Simulation summary

Within r2SCAN, Ru₂NiSi₆ (space group No. 71) is found to have a near-Fermi-level density of states (DOS, window half-width ≈ 0.2 eV) of 0.332 states/eV per atom.
A 2D sheet of In₂GaAl₃S₉ was studied in PBE (remark: doubtful), where its E_vac − E_VBM equals 7.3 eV.
Within SevenNet-l3i5 (machine-learned potential), InGaAsSb (space group No. 156) (+1.6% biaxial strain in (101̄0), no Poisson relaxation) is found to have a strain-induced change in total energy of 4.468 meV atom⁻¹ and a mean in-plane stress σ∥ (positive = tensile) of 1.428 GPa.
Within PBE, 4H-SiC (-3% isotropic strain within the (0001) plane) is found to have a relative change in the (0001) interplanar spacing of 0.610 %.